Computed values

Task: estimate the LDA result for magnesium zinc oxide (MgZn₂O₃) (Immm) (remark: doubtful: it includes the strain energy of another functional's geometry).
Answer: relative total energy (Imm2 phase taken as zero) 19.13 meV per atom